Calculated properties

compound	space group	system	method	remark	result	experiment
Ag2 Au1 I3	#164	-	r2SCAN+D3(BJ)-ATM	doubtful	DOS near EF (about ±0.2 eV) 0.087 states/eV per atom	-
Hf1 Mo3 N4	#164	-	DFT (PBE)	-	DOS near EF (about ±0.2 eV) 0.364 states/eV per atom	-
hexagonal manganese antimonide	-	-	LAK	-	DOS near EF (about ±0.2 eV) 0.397 states/eV per atom; mean magnitude of the group velocity on the Fermi surface 6.079 10⁵ m/s; spin polarization near EF 5.68 %; highest spin moment of any atom 3.719 Bohr magnetons	ordered moment = 3.3 μB (powder, for Mn, 293 K, form factor extrapolated to H = 0, neutron diffraction)
Co1 I1 Ni1 P1	#156	on the lattice of CoNiPBr	DFT (PBE)	-	DOS near EF (about ±0.2 eV) 0.698 states/eV per atom; mean magnitude of the group velocity on the Fermi surface 3.182 10⁵ m/s; spin polarization near EF -8.95 %; highest spin moment of any atom 1.489 Bohr magnetons	-
As1 Ge1 P1 Zn1	#160	-	WC	-	DOS near EF (about ±0.2 eV) 0.229 states/eV per atom; mean magnitude of the group velocity on the Fermi surface 4.440 10⁵ m/s	-
Al2 Ru3 Ti1	#164	-	DFT (r2SCAN)	-	DOS near EF (about ±0.2 eV) 0.567 states/eV per atom	-
C5 Si3 Ta2	#156	+0.75% uniaxial strain along [0001]	DFT (PBE)	-	DOS near EF (about ±0.2 eV) 0.226 states/eV per atom; strain energy Es 0.779 meV/atom; uniaxial stress σ (positive in tension) 2.723 GPa	-
Al2 Ni1 Zn1 Zr2	#12	-1% biaxial strain in the (001) plane	DFT (PBEsol)	-	DOS near EF (about ±0.2 eV) 0.708 states/eV per atom; strain energy Es 2.025 meV/atom; average in-plane stress (tensile positive) -2.057 GPa	-